Compound	System	Method	Remark	Result
Cl at the Σ11 (332)[11̄0] symmetric tilt grain boundary in fcc Cu	substituted for Cu, areal solute concentration 0.83 atoms/nm²	LAK + Landauer transport	the same calculation in r2SCAN missed its lab check on pure metals' clean boundaries; may not be converged	Δγ_GB (specific resistance change from the clean GB) 0.092 fΩ m²; RA product 0.279 fΩ m²; mean electron reflectivity 23.8 %; Landauer conductance divided by cross-sectional area 0.8536 ×10¹⁵ S/m²
polar o-phase of ZrO₂ (Pca2₁)	single-domain (001) epitaxial film at -2% in-plane biaxial strain, 1 ∥ long axis, 3 ∥ polarization defined relative to the fluorite phase	r²SCAN+rVV10	not checked against measurements	e33 piezoelectric coefficient -0.98 C/m²; e31 piezoelectric coefficient -0.90 C/m²; e32 piezoelectric coefficient -2.00 C/m²; e15 piezoelectric coefficient -0.07 C/m²; e24 piezoelectric coefficient 0.84 C/m²